First-principles data

dialuminum triselenide in R-3c, on the lattice of Cr2Se3; HSE06; theoretical band gap: 2.4 eV; vs experimental value: unstrained Al2Se3 (α): band gap 3.1 eV
ReCrB2 in Amm2; HSE06; volume: 9 Å³ per atom